[r2SCAN+rVV10] amorphous SiOCN with 11% H (modelled as Si40O40N18C10H14), reaction Si-O + HCl → Si-Cl + H-O of one molecule with one Si-O bond, at one 1.63 Å bond picked for a low transition state and for a low product, with the attacked Si bonded to 4 O, and the leaving O to 2 Si at an angle of 144° to the bond, in the product (remark: the glass is a bond-switching model): distance from the attacked Si to the leaving O = 2.94 Å, distance from the attacked Si to the molecule's Cl = 2.06 Å, distance from the molecule's Cl to the transferred H = 2.75 Å, distance from the leaving O to the transferred H = 0.97 Å
[r2SCAN+rVV10] amorphous SiO2 with one OH group to six Si (modelled as Si36O75H6), reaction Si-O + HBr → Si-Br + H-O of one molecule with one Si-O bond, at one 1.64 Å bond picked for a low transition state, with the attacked Si bonded to 4 O, and the leaving O to 2 Si at an angle of 125° to the bond, at the transition state (remark: the glass is a bond-switching model; the highest of 2 saddles; a higher saddle may lie on the way): distance from the attacked Si to the leaving O = 2.05 Å, distance from the attacked Si to the molecule's Br = 2.32 Å, distance from the molecule's Br to the transferred H = 2.54 Å, distance from the leaving O to the transferred H = 0.99 Å
[r2SCAN+rVV10] BPSG (Si28B6P4O75 model, Si:B:P = 14:3:2), reaction Si-O + CH3OH → Si-OCH3 + H-O of one molecule with one Si-O bond, at one 1.64 Å bond picked for a low product, with the attacked Si bonded to 4 O, and the leaving O to 1 P and 1 Si at an angle of 137° to the bond, in the product (remark: the glass is a bond-switching model): distance from the attacked Si to the leaving O = 3.65 Å, distance from the attacked Si to the molecule's O = 1.63 Å, distance from the molecule's O to the transferred H = 1.53 Å, distance from the leaving O to the transferred H = 1.00 Å